{"formula": "RbSmTe2", "sg": "R-3m", "xc": "PBEsol", "PBEsol gap of the bands other than f, at the valence in the Hubbard-I limit [eV]": 1.1}
{"formula": "LiYbCu2P2", "sg": "P-3m1", "xc": "PBEsol", "PBEsol gap of the bands other than f, at the valence in the Hubbard-I limit [eV]": 0.0}
{"formula": "Yb2Ge", "sg": "Fm-3m", "xc": "PBEsol", "PBEsol gap of the bands other than f, at the valence in the Hubbard-I limit [eV]": 0.0}